Computed values

Hf₆CuBi₂ (space group P6̄2m)
functional: r²SCAN
quadrupole coupling size (Bi): 27.6 MHz
highest NQR line (Bi): 4.60 MHz

SrAu₁₀In₂ (space group Fmmm)
functional: r²SCAN
quadrupole coupling size (In): 63.0 MHz
highest NQR line (In): 9.64 MHz

Fr₂CaBr₂Cl₂ (space group I4/mmm)
functional: r2SCAN+rVV10
quadrupole coupling size (Cl): 6.97 MHz
highest NQR line (Cl): 3.50 MHz

La₂InRhO₆ (space group P2₁/c)
functional: r²SCAN
quadrupole coupling size (In): 29.1 MHz
highest NQR line (In): 4.79 MHz
field gradient Vzz (Rh): -1.09 ×10²¹ V/m²
field gradient's asymmetry (Rh): 0.73

RbZn(HSeO₃)₂Br (space group P2/c)
functional: r²SCAN
quadrupole coupling size (Zn): 12.6 MHz
highest NQR line (Zn): 3.56 MHz
field gradient Vzz (H): 2.91 ×10²¹ V/m²
field gradient's asymmetry (H): 0.14
quadrupole coupling size (H): 0.201 MHz
highest NQR line (H): 0.158 MHz

Zr₂Ni₂Zn₃ (space group C2/m)
functional: r²SCAN
quadrupole coupling size (Ni): 14.3 MHz
highest NQR line (Ni): 7.19 MHz

MgZrGa₂ (space group P4/mmm)
functional: r²SCAN
quadrupole coupling size (Zr): 4.89 MHz
highest NQR line (Zr): 1.47 MHz
field gradient Vzz (Ga): 8.38 ×10²¹ V/m²
field gradient's asymmetry (Ga): 0.91
quadrupole coupling size (Ga): 34.6 MHz
highest NQR line (Ga): 19.6 MHz

HfCuAu4 (space group C2/m)
functional: r²SCAN
quadrupole coupling size (Cu): 4.95 MHz
highest NQR line (Cu): 2.49 MHz

elpasolite Cs₂NaPuCl₆
functional: r2SCAN+U
quadrupole coupling size (Na): 0.194 MHz
highest NQR line (Na): 0.097 MHz
field gradient Vzz (Cl): 3.32 ×10²¹ V/m²
field gradient's asymmetry (Cl): 0.04
quadrupole coupling size (Cl): 6.55 MHz
highest NQR line (Cl): 3.28 MHz

ZnIn₆Bi (space group C2/m)
functional: r²SCAN
quadrupole coupling size (Bi): 150 MHz
highest NQR line (Bi): 24.4 MHz

Sr₂CaAlGe₂ (space group Ibam)
functional: r²SCAN
quadrupole coupling size (Ca): 1.92 MHz
highest NQR line (Ca): 0.389 MHz
field gradient Vzz (Al): -0.40 ×10²¹ V/m²
field gradient's asymmetry (Al): 0.24
quadrupole coupling size (Al): 1.42 MHz
highest NQR line (Al): 0.422 MHz

LiZn2GaCl6 (space group C2/c)
functional: r2SCAN+rVV10
quadrupole coupling size (Zn): 5.56 MHz
highest NQR line (Zn): 1.47 MHz
field gradient Vzz (Ga): -1.68 ×10²¹ V/m²
field gradient's asymmetry (Ga): 0.22
quadrupole coupling size (Ga): 6.97 MHz
highest NQR line (Ga): 3.51 MHz